Simulation summary

We ran r2SCAN+D4 on Sc3BiTe2 (Immm, #71) and found that its bulk modulus is 67 GPa. We ran r2SCAN+rVV10 on rock-salt HgTe (Fm-3m) and found that its bulk modulus is 58 GPa. Measurements on HgTe (F-43m) find a bulk modulus of 47.59 GPa. When MgCu2SiTe4 (I-42m, #121) is calculated with r2SCAN+rVV10, the bulk modulus is 55 GPa. When enargite-type Cu3PS4 is calculated with r2SCAN+rVV10, the bulk modulus is 92 GPa.